{"compound": "Hf1 In2 Mg1 O6", "space_group": "#187", "method": "MACE-MPA-0 (machine-learned potential)", "ΔH_f [eV per atom]": -2.3}
{"compound": "YV2CoH6", "space_group": "Amm2", "method": "DFT (PBE)", "remark": "doubtful: it includes the strain energy of another functional's geometry", "ΔH_f [eV per atom]": -0.1}
{"compound": "Gd1 Rh1 Sb2", "space_group": "#129", "method": "PBE+U", "ΔH_f [eV per atom]": -0.8}
{"compound": "Ba1 Ni1 S1 Te1", "space_group": "#25", "method": "DFT (PBE)", "remark": "doubtful: it includes the strain energy of another functional's geometry", "ΔH_f [eV per atom]": -1.0}
{"compound": "ordered InP0.5As0.5", "space_group": "#8", "method": "PET-OMat-S (machine-learned potential)", "ΔH_f [eV per atom]": -0.2}
{"compound": "In2 La5 Ni3", "space_group": "#199", "method": "DFT (PBE)", "ΔH_f [eV per atom]": -0.4}
{"compound": "Ho4Mn3B6", "space_group": "R-3m", "method": "DFT (PBE)", "ΔH_f [eV per atom]": -0.4}
{"compound": "Al2 As2 Ga2 P1 Sb1", "space_group": "#40", "method": "r2SCAN meta-GGA", "ΔH_f [eV per atom]": -0.5}
{"compound": "Cu4 Na1 Se3", "space_group": "#123", "method": "r2SCAN meta-GGA", "ΔH_f [eV per atom]": -0.4}
{"compound": "RuCoTi2Si8", "space_group": "P2/m", "method": "PET-OMat-S (machine-learned potential)", "ΔH_f [eV per atom]": -0.3}
{"compound": "Au1 Ge2 Ni1", "space_group": "#31", "method": "RPBE", "remark": "doubtful: it includes the strain energy of another functional's geometry", "ΔH_f [eV per atom]": 0.0}
{"compound": "K1 La1 O6 Zr2", "space_group": "#121", "method": "DFT (PBEsol)", "ΔH_f [eV per atom]": -3.3}
{"compound": "K1 Li1 Nb1 O6 Ta1", "space_group": "#146", "method": "SevenNet-0+D3(BJ) (machine-learned potential)", "ΔH_f [eV per atom]": -2.6}
{"compound": "ScTaO4", "space_group": "Cmc21", "method": "LAK", "remark": "doubtful: it includes the strain energy of another functional's geometry", "ΔH_f [eV per atom]": -3.4}
{"compound": "Cl2 Fe3 Na2 P2", "space_group": "#15", "method": "DFT (PBEsol)", "ΔH_f [eV per atom]": -0.4}
{"compound": "Hf5CN4", "space_group": "I4/m", "method": "DFT (PBE)", "ΔH_f [eV per atom]": -1.6}
{"compound": "Ir1 Mo1", "space_group": "#166", "method": "r2SCAN meta-GGA", "ΔH_f [eV per atom]": -0.1}
{"compound": "C1 In1 S1 Sc1", "space_group": "#156", "method": "DFT-LDA", "ΔH_f [eV per atom]": -0.3}
{"compound": "Bi2 Co1 O6 Ti1", "space_group": "#15", "method": "PBE+U", "ΔH_f [eV per atom]": -2.1}
{"compound": "Mo2 P1 S2", "space_group": "#166", "method": "vdW-DF-cx", "remark": "doubtful: it includes the strain energy of another functional's geometry", "ΔH_f [eV per atom]": -0.6}
{"compound": "Co5 Cu3 Fe2", "space_group": "#156", "method": "DFT (PBEsol)", "ΔH_f [eV per atom]": 0.1}
{"compound": "Ge6 Si5 Sn1", "space_group": "#115", "method": "DFT (PBE)", "ΔH_f [eV per atom]": 0.1}
{"compound": "In1 Se4 Ta1", "space_group": "#65", "method": "r2SCAN+SOC", "remark": "doubtful: it includes the strain energy of another functional's geometry", "ΔH_f [eV per atom]": -0.6}
{"compound": "Hf1 O6 Sr2 Zr1", "space_group": "#25", "method": "DFT (PBE)", "remark": "doubtful: it includes the strain energy of another functional's geometry", "ΔH_f [eV per atom]": -3.3}
{"compound": "Ag3 In3 Sn2", "space_group": "#25", "method": "r2SCAN meta-GGA", "ΔH_f [eV per atom]": 0.1}
{"compound": "La2FeAlO6", "space_group": "C2/m", "method": "SCAN", "remark": "doubtful: it includes the strain energy of another functional's geometry", "ΔH_f [eV per atom]": -3.3}
{"compound": "Ge2Sc2Te5", "space_group": "P-3m1", "method": "r2SCAN meta-GGA", "remark": "doubtful: it includes the strain energy of another functional's geometry", "ΔH_f [eV per atom]": -0.8}
{"compound": "Al2 Fe3 Mo3", "space_group": "#166", "method": "MACE-MPA-0 (machine-learned potential)", "ΔH_f [eV per atom]": -0.1}
{"compound": "Si6C5Ge", "space_group": "P3m1", "method": "PET-OMAD-S (machine-learned potential)", "remark": "doubtful: it includes the strain energy of another functional's geometry", "ΔH_f [eV per atom]": -0.1}
{"compound": "Li1 Mg1 Sb1", "space_group": "#129", "method": "PET-OMat-S (machine-learned potential)", "ΔH_f [eV per atom]": -0.5}
{"compound": "SmFe2S4", "space_group": "Cccm", "method": "DFT (PBE)", "ΔH_f [eV per atom]": -1.2}
{"compound": "Hf1 Se4 V1", "space_group": "#10", "method": "DFT-LDA", "remark": "doubtful: it includes the strain energy of another functional's geometry", "ΔH_f [eV per atom]": -1.0}